Computed values

DFT-PBEsol predicts that monoclinic intermetallic Fe$_{10}$SnPb in C2/m, monoclinic has a net magnetic moment μ of 1.80 Bohr magnetons per atom.